When an O atom (bonded to 1 In and 2 Ga; 2.87 Å from the defect) at an O vacancy holding one H (charge +1; as H on metal; the missing O was bonded to 4 In; nearest metals In at 2.2 Å, In at 2.3 Å, In at 2.5 Å, In at 2.5 Å and Ga at 3.5 Å) in reduced-density amorphous InGaZnO4 (ρ = 5.53 g cm⁻³) is calculated with r2SCAN (remark: not checked against measurements; a learned potential made the glass; without the cell's charged background, about 0.2 eV higher per unit of positive charge; with the core hole its sign may differ), the O 1s XPS binding energy shift (initial-state approximation) referenced to the mean of all O sites in the defect-free film is 0.85 eV and the O 1s BE shift (initial state only, same atom, defective minus pristine) is 0.15 eV.